Calculated properties

We ran HSE06 on Cd5OS4 (I-4m2) and found that its calculated E_gap is 1.7 eV.
We ran the study of a defect in HSE06 (with r²SCAN's lattice and size correction) on a substitutional silver impurity at the indium site in monoclinic ordered In0.25Al0.75N (Cm) and found that its donor level below the CBM (HSE06) is 2.94 eV, its defect acceptor charge transition level (CTL) relative to EV from the HSE06 hybrid functional is 1.36 eV and its HSE06 energy separation between the deepest defect level and the nearest band edge is 1.36 eV.
We ran r²SCAN+rVV10 on hexagonal V5Ge3 (P63/mcm) and found that its bulk modulus is 129 GPa.
We ran HSE06 on HfZrO4 (P21) and found that its calculated Eg (direct) is 5.85 eV and its calculated Eg^SOC is 5.68 eV.
When Mg8CrIr7F48 (R-3) is calculated with HSE06, the volume per atom is 13 Å3/atom.
We ran r²SCAN+rVV10, harmonic on monoclinic YCu2Te3 (C2/m) (element: Cu) and found that its min ω_opt(Γ) (r2SCAN, < 0 if imaginary) is 37 cm⁻¹, its max. phonon frequency at q = 0 (r2SCAN, without NAC) is 198 cm⁻¹, its DFT (r2SCAN) frequency of the lowest-lying period-doubling lattice mode (imaginary taken as negative) is 16 cm⁻¹, its largest-magnitude imaginary frequency in the r2SCAN phonon spectrum (shown as negative, 0 if none) is 0 cm⁻¹, its phonon cutoff frequency from r2SCAN is 201 cm⁻¹ and its centre of gravity of the r²SCAN vibrational density of states is 119 cm⁻¹.
When trigonal SbTe (P-3m1) is calculated with r²SCAN+rVV10, the E_f is -0.1 eV atom⁻¹.
We ran r²SCAN on hexagonal YScAl (P63/mmc) and found that its bulk modulus is 63 GPa.